Computed values

With DFT-HSE06, we obtain for the (110) face of Fe1 Pt5 Zn4 (space group P4/mmm, tetragonal) (d_slab = 7.9 Å) a net magnetic moment μ of 0.4 μ_B/atom.

Calculations on Ag1 Tb1 Te2 (space group P-421m, tetragonal) with PBEsol+SOC (remark: not the ground state) yield a net magnetic moment μ of 1.5 μ_B/atom.

Calculations on the (110) face of Co3 Cu1 (space group P4/mmm, tetragonal) (d_slab = 3.5 Å) with DFT-PBEsol yield a net magnetic moment μ of 1.4 μ_B/atom.

Calculations on the (010) face of Co1 Mo2 W2 (space group Cm, monoclinic) (d_slab = 4.7 Å) with DFT-HSE06 yield a net magnetic moment μ of 0.4 μ_B/atom.

Calculations on the (11-20) face of Co1 Ir1 (space group P-6m2, hexagonal) (d_slab = 6.6 Å) with DFT-r2SCAN yield a net magnetic moment μ of 1.4 μ_B/atom.

Calculations on Al1 Mn1 (space group Pm-3m, cubic) with mBEEF yield a net magnetic moment μ of 1.7 μ_B/atom.

With HISS, we obtain for HfV2SnS8 (space group Pm) a net magnetic moment μ of 0.2 μ_B/atom.

Calculations on the (11-20) face of Al2 Co3 Cu2 (space group R3m, rhombohedral) (d_slab = 6.5 Å) with DFT-r2SCAN yield a net magnetic moment μ of 0.8 μ_B/atom.